Calculated properties

r²SCAN on r²SCAN+rVV10 geometries run on organosilicate glass (SiCOH) with one methyl group to each Si (modelled as Si22C22O33H66), one Kr atom (remark: not checked against measurements; the glass is a bond-switching model) finished: solution energy at the lowest site (from the free gas, negative if bound, median over 5 cells) = 0.02 eV
r²SCAN+rVV10 run on α-cristobalite SiO₂(101) with a single-silanol density of 4.9 nm⁻², reaction O-BEt2* + NH3 → O-BEt(NH2)* + C2H6 (co-reactant's ligand exchange; following O-H* + BEt3 → O-BEt2* + C2H6; the grafted B is bonded to one O of the surface), slab area 1.63 nm² per cell (remark: this method missed its lab check on barriers) finished: activation barrier (from the adsorbed state) = 1.47 eV, transition-state energy (relative to the separated reactants) = 0.58 eV, reverse barrier (from the adsorbed products) = 1.77 eV
r²SCAN+rVV10 run on single molybdenum adatom on the (111) surface of platinum with quarter-monolayer nitrogen coverage (remark: this method missed its lab check on metal adatoms; the adatom is metastable, as it's lower once it enters or rearranges the surface; the program warned about an electronic state; the added element's arrangement is assumed) finished: adsorption energy from the free atom (negative if bound) = -4.950 eV
harmonic transition-state theory on rev-vdW-DF2 run on Rh(acac)3* ⟶ Rh(CH₃C(O)CHC(CH₂)O)(acac)2* + H* over Rh(211) at a precoverage of 11.2 B nm⁻², 1.78 nm² cell, acac: acetylacetonate (remark: this method missed its lab check on clean surfaces' barriers; the surface itself rearranges; may be too fast, as any rise to the separated fragments isn't counted) finished: log10 of the forward rate constant in s⁻¹ (200 °C) = 5.5, log10 of the forward rate constant in s⁻¹ (300 °C) = 6.7, log10 of the forward rate constant in s⁻¹ (400 °C) = 7.6